Calculated properties

| Crystal | System | Functional | Remark | Result |
|---|---|---|---|---|
| CH3N(CH)CHC(CH2)O on (010)-oriented NiSi with a mixed Ni/Si terminating layer (crystal axes chosen so that b < a < c) | - | rev-vdW-DF2 | - | net Bader charge on the adsorbate -1.66 e; work function change on adsorption (one adsorbate per 1.16 nm²) -1.38 eV; highest harmonic wavenumber of the adsorbate 3060 cm-1 |
| Si0.5Ge0.5(100) with OH on the Si atom and H on the Ge atom of every dimer, alternating sides along the row | band of the symmetric Hf-Cl stretch of Cl bonded to Hf (one mode per cell) at the reacting site after the step O-H* + HfCl4 → O-HfCl3* + HCl, cell covering 1.2 square nanometres | rev-vdW-DF2 | not checked against measurements; one random arrangement of the alloy; the product may have lower forms | infrared intensity (per cell, field normal to the surface) 2.7 km/mol |
| InGaZnO4 (amorphous, surface OH: 6.9 nm⁻²) | band of the O-H stretch of weakly hydrogen-bonded OH bonded to Ga (one mode per cell) at the reacting site before the step O-H* + Si(OEt)4 → O-Si(OEt)3* + EtOH, cell covering 1.2 square nanometres | r2SCAN+rVV10 | one small patch, and a learned potential made the glass | mean length of the stretching bonds 0.969 Å; Cartesian force constant between the bond's two atoms (along the bond) 47.1 eV/Å²; hydrogen-bond length from H to O 2.21 Å |
| SiO2(101) (α-cristobalite, 4.9 single silanols/nm²) | reaction O-SiH3* + MeNH2 → O-SiH2(NHMe)* + H2 (co-reactant's ligand exchange; following O-H* + SiH3(NiPr2) → O-SiH3* + HNiPr2; the grafted Si is bonded to one O of the surface), calculated in a cell of 1.63 square nanometers | r2SCAN+rVV10 | - | highest occupied level of the slab (before the step, relative to vacuum) -8.12 eV; lowest unoccupied level of the slab (before the step, relative to vacuum) -1.52 eV; change in the cell's outward dipole (at the transition state, from the surface before the step) 0.52 e Å |
| adsorbate-free (-111) face of monoclinic-phase HfO2 | band of the torsion of CH3 bonded to N (mixed with the skeletal bend at Si bonded to two C, N and O; rock of CH3 bonded to Si; the highest in wavenumber of 3 such; one mode per cell) at the reacting site after the step SiMe2(NMe2)2 → SiMe2(NMe2)* + NMe2*, cell covering 1.3 square nanometres | r2SCAN+rVV10 | the product may have lower forms | share of the named motion in the band 25 % |
| hydroxylated α-Al2O3 (0001) facet with bridge-bonded OH at a surface concentration of 15.3/nm² | C atom (bonded to H and 2 C; one of 7 alike) of intact adsorbed MgCp2, surface coverage 0.73 nm⁻² | PBEsol ΔSCF on r2SCAN+rVV10 geometries | not checked against measurements; partly dissociated, with a bond stretched by over 18% | core-level C 1s binding-energy shift (relative to C bonded to H, 2 C and Mg in gaseous MgCp2) -3.00 eV |
| Ge(100)-(2×1), with one H on each dimer atom | etch step (*Ge)Ge(OH)3 + H2O(g) + NH3(g) → *GeH + Ge(OH)4(g) + NH3(g) (H2O breaking the last Ge-Ge back bond, with NH3 as the proton's relay; once the site has reacted with 2 H2O), 1.28 nm² cell | transition-state theory on HSE06-D3(BJ)//r2SCAN+rVV10 with a ωB97M-V cluster correction | r2SCAN+rVV10 missed its lab check on barriers; the products lie above the transition state | log10 of the rate constant of crossing the barrier in s⁻¹ (from the adsorbed state, 25 °C) -2.0; log10 of the rate constant of crossing the barrier in s⁻¹ (from the adsorbed state, 250 °C) 4.9; log10 of the rate constant of crossing the barrier in s⁻¹ (from the adsorbed state, 600 °C) 8.6 |
| reaction SiH4* → SiH3* + H* on Si-terminated NiSi2(111) precovered with 5.2 CH2CHCH2 per nm² | 1.15 nm² of surface per periodic cell | RPBE//rev-vdW-DF2 | the surface itself rearranges; the layer has a lower arrangement that the search missed; the search may have missed a lower arrangement of the layer; the reactant is unbound in this method, so this means little | activation barrier from the adsorbed reactant 1.93 eV |
| bare ruthenium (0001) substrate | band of the Ru-W stretch of W bonded to four F and three Ru (mixed with the Ru-F stretch of F bonded to Ru and W; one mode per cell) at the reacting site after the step WF5* → WF4* + F* (earlier: WF6 dissociates at its bond to F), cell covering 1.0 square nanometres | rev-vdW-DF2 | the product may have lower forms | mean length of the stretching bonds 2.314 Å |
| Ni(111) with adsorbed cyclo-C(CH3)(NCH3)N(CH3)SiH | - | rev-vdW-DF2 | some starts fell apart, so it may be short-lived | net Bader charge on the adsorbate 0.04 e; work function change on adsorption (one adsorbate per 0.85 nm²) -1.46 eV; highest harmonic wavenumber of the adsorbate 3004 cm-1 |
| NH2/NH-terminated β-Si3N4(10-10) (4.5 NH2/nm², 4.5 NH/nm²) | etch step (*N)SiF3 + H2O(g) → *NH + SiF3(OH)(g) (H2O breaking the last Si-N back bond; once the site has reacted with 2 HF; the site also has a dative bond to *NH2), computational cell spanning 1.32 nm² in the surface plane | transition-state theory on HSE06-D3(BJ)//r2SCAN+rVV10 | r2SCAN+rVV10 missed its lab check on barriers; a higher saddle may lie on the way | log10 of the rate of crossing the barrier in s⁻¹ (from the gas at 1 Torr, per free site, 25 °C) -3.1; log10 of the rate of crossing the barrier in s⁻¹ (from the gas at 1 Torr, per free site, 250 °C) -1.1; log10 of the rate of crossing the barrier in s⁻¹ (from the gas at 1 Torr, per free site, 600 °C) 0.0; log10 of the rate constant of crossing the barrier in s⁻¹ (from the adsorbed state, 25 °C) -2.5; log10 of the rate constant of crossing the barrier in s⁻¹ (from the adsorbed state, 250 °C) 3.6; log10 of the rate constant of crossing the barrier in s⁻¹ (from the adsorbed state, 600 °C) 6.7 |
| B1-phase AlN with Mg occupying 8.33% and V occupying 4.17% of cation sites | zero stress, one Al42Mg4V2N48 special quasirandom structure (SQS) | r2SCAN+rVV10 | - | effective coordination number of N 5.9; mean bond length of N 2.025 Å |